Calculated properties

fresnoite-type V₃Rb₂O₈ / r2SCAN+U+rVV10 / calculated band gap 1.7 eV
Bi₃CuTi₅ (space group P6₃/mcm, no. 193) / r2SCAN+rVV10 / volume 18 Å³ per atom
HfMgNa₂O₄ (space group P2/m, no. 10) / r2SCAN / density 5.65 g/cm³ / energy above competing phases 39 meV/atom / cohesive energy 5.54 eV/atom
Sr₆CaSnB₆O₁₈ (space group R-3, no. 148), Cu at an interstitial site (Cuᵢ) / r2SCAN, against HSE06's band edges / defect's donor level, below the conduction-band bottom 2.09 eV / defect's deepest level, from the nearer band edge 2.09 eV / defect's acceptor level, above the valence-band top 3.79 eV